Task: estimate the r²SCAN result for planar-constrained hexagonal h-GaN with 33.3% of the cations replaced by In (clamped to the wurtzite phase's (0001) plane at -2% biaxial strain, one quasi-random Ga32In16N48 cell) (remark: not checked against measurements).
Answer: energy difference from the wurtzite film, E − E_film(wurtzite) 586.4 meV per formula unit